First-principles data

KBH4 (P42/nmc), (100) surface, 9.3 Å film
functional: DFT-HSE06
E<sub>surf</sub>: 0.21 J/m^2

In<sub>2</sub>Ag<sub>2</sub>AuPd<sub>2</sub> (C2/m)
functional: MACE-MPA-0 (machine-learned potential)
lowest ω<sub>opt</sub>(Γ) (< 0 if imaginary): 45.13 1/cm

Zn<sub>2</sub>HgSe<sub>2</sub>Te (11-20) (P3m1), 8.4 Å film
functional: BLYP+D3
E<sub>vac</sub> − E<sub>VBM</sub>: 5.24 eV

dipotassium ditelluride (11-20) (P6<sub>3</sub>/mmc), 11.1 Å film
functional: DFT-r2SCAN
electron affinity χ: 2.62 eV